Simulation summary

r2SCAN predicts that the Nb$_\text{Ta}$ defect in hexagonal TaB$_{2}$ (x_Nb = 25%) has a density of states N(E) averaged over approximately E$_{F}$ ± 0.4 eV of 0.310 states/eV per atom. LDA gives BP [Fm-3m, cubic] a computed bandgap of 0.00 eV. In experiments on BP (adamantine, F-43m), the band gap is 2.0 eV (300 K). r2SCAN+rVV10 predicts that the V$_\text{Bi}^{0}$ defect (site 1 of 2) in bismuth titanium tungsten oxide (Bi$_{2}$TiWO$_{8}$) [C2, monoclinic] (24-atom cell, chemical potentials of the pure elements) (remark: doubtful: it includes the strain energy of another functional's geometry) has an energy of formation of 7.29 eV. PBE predicts that K₂WBr₅Cl [I4mm] has an atomic volume of 31.8 Å3/atom.